Computed values

Within r²SCAN, Ti4PdCu (Cmmm) is found to have a net magnetic moment μ of 0.00 μB per atom.

Ti5Co6Cu (Immm) was studied in r²SCAN, where its net magnetic moment μ equals 0.26 μB per atom.

ThZn12 (I4/mmm) was studied in r²SCAN, where its net magnetic moment μ equals 0.00 μB per atom.

Within r²SCAN, Al72O71N24S (Cm) is found to have a net magnetic moment μ of 0.00 μB per atom.

Within r2SCAN+rVV10, Cs2Na2As (R-3m) is found to have a net magnetic moment μ of 0.00 μB per atom.

Within r²SCAN, MgHf3N4 (R-3m) is found to have a net magnetic moment μ of 0.00 μB per atom.

Within r²SCAN, URh2Sn (I4/mmm) is found to have a net magnetic moment μ of 0.66 μB per atom.

Ba24NiV7O40 (I-4m2) was studied in r2SCAN+U, where its net magnetic moment μ equals 0.12 μB per atom.

Within r²SCAN, Sr3Rh2O7 (Ccce) (remark: the magnetic order is undecided) is found to have a net magnetic moment μ of 0.17 μB per atom.

Lu2In (P63/mmc) was studied in r²SCAN (remark: the magnetic order is undecided), where its net magnetic moment μ equals 0.13 μB per atom.

Within HSE06+D3, In2BiP (I-42d) is found to have a net magnetic moment μ of 0.00 μB per atom.

Within r2SCAN+U+rVV10, Mg4VO5 (C2/m) is found to have a net magnetic moment μ of 0.00 μB per atom.

Within r²SCAN, Ba2GeP2 (P21/c) is found to have a net magnetic moment μ of 0.00 μB per atom.

Within r²SCAN, SrYAgS3 (C2/m) is found to have a net magnetic moment μ of 0.00 μB per atom.

TiNi4As2 (P42/mnm) was studied in r²SCAN, where its net magnetic moment μ equals 0.10 μB per atom.

Within r2SCAN+rVV10, ZnIn4P4S (R3m) is found to have a net magnetic moment μ of 0.00 μB per atom.